Calculated properties

When manganese cobalt boride (MnCo₃B₂) (Fmm2) is calculated with r2SCAN meta-GGA, the lattice constant a is 4.193 Å, the lattice constant b is 7.176 Å, the lattice constant c is 7.077 Å, the density is 7.902 g/cm³, the mean distance to the nearest neighbour is 2.124 Å and the mean distance from Mn to its 15 nearest neighbours is 2.482 Å.
When a (110)-oriented surface of Fe-Co compound Fe₆Co (I4/mmm) (4.0-Å-thick slab) is calculated with r2SCAN meta-GGA, the net moment is 2.71 μB/atom.